Simulation summary

When ErTiGe(100) surface in No. 129 (slab thickness = 4.0 Å) is calculated with DFT (LDA), the vacuum work function is 3.04 eV. We ran DFT-r2SCAN on HfZr2NbN4(110) surface in No. 123 (slab thickness = 4.5 Å) and found that its vacuum work function is 2.83 eV.